HSE06 predicts that C on N's site next to interstitial O in β-Si3N4 [P63/m] (charge +2, spin 1/2, on the N site with 3 Si at a mean 1.73 Å, about C1 symmetry, nucleus: N with 3 Si at 1.70 to 1.77 Å, 2.87 Å from the atom with the most spin) has a ¹⁴N principal hyperfine coupling constant (smallest in magnitude) of 5.36 MHz, a principal component of A(¹⁴N) with the second-largest magnitude of 5.43 MHz, a largest-magnitude principal value of the ¹⁴N hyperfine tensor of 10.9 MHz and a core contribution to A_iso(¹⁴N) of -1.58 MHz.

HSE06 predicts that B on Ga's site next to interstitial N in wurtzite GaN [P63mc] (charge +2, spin 1/2, about Cs symmetry, nucleus: N with 1 N at 1.39 Å and 2 Ga at 2.00 to 2.01 Å, 1.39 Å from the atom with the most spin, mean of 2 alike) has a ¹⁴N principal hyperfine coupling constant (smallest in magnitude) of -4.39 MHz, a principal component of A(¹⁴N) with the second-largest magnitude of -4.99 MHz, a largest-magnitude principal value of the ¹⁴N hyperfine tensor of 16.4 MHz and a core contribution to A_iso(¹⁴N) of -5.86 MHz.